trigonal ordered Ga0.5Al0.5P (P3m1, #156), P3m1 atomic arrangement with 50% mixed pairs by HSEsol (remark: doubtful: it includes the strain energy of another functional's geometry) => ΔE relative to the P3m1 ordered structure (38% unlike pairs) 0.695 meV atom⁻¹
trigonal ordered Ga0.375Al0.625N (P3m1, #156), P3m1 atomic arrangement with 12% mixed pairs by PBE (remark: doubtful: it includes the strain energy of another functional's geometry) => ΔE relative to the P3m1 ordered structure (38% unlike pairs) 0.201 meV atom⁻¹
trigonal ordered Cd0.5Hg0.5Te (P3m1, #156), P3m1 atomic arrangement with 12% mixed pairs by PBE => ΔE relative to the P3m1 ordered structure (38% unlike pairs) -1.436 meV atom⁻¹
trigonal HfSSe (P-3m1, #164), P-3m1 atomic arrangement with 38% mixed pairs by r²SCAN (remark: doubtful: it includes the strain energy of another functional's geometry) => ΔE relative to the P3m1 ordered structure (38% unlike pairs) -2.356 meV atom⁻¹